Simulation summary

formula & space group & theory & density of states within about 0.4 eV of the Fermi level [states/eV per atom] & highest zone-centre vibration of the computed cell [cm⁻¹] \\
\hline
BaCuSn$_{2}$Ge & I4mm, No. 107 & LDA & 0.302 & 214.4 \\